Simulation summary

Compound	Symmetry	Case	Functional	Result
MgCd₃Si₄P₈	No. 5	-	HSEsol	calculated band gap with spin-orbit coupling 1.88 eV; density 3.62 g/cm³; energy above competing phases -1 meV/atom
Cs8Pb7CdO12	R3	-	HSE06	calculated band gap with spin-orbit coupling 2.26 eV; density 6.00 g/cm³; energy above competing phases 18 meV/atom
GaGeSbO6	P42nm	temperature: 300, bands: hse06, carriers: electrons, doping: 19	derived from HSE06 and from r2SCAN's bands fitted to HSE06's (with spin-orbit coupling)	calculated band gap with spin-orbit coupling 3.26 eV
CuGaGeSiAs₂P₂	No. 1	-	HSE06	calculated band gap with spin-orbit coupling 0.99 eV; energy above competing phases 14 meV/atom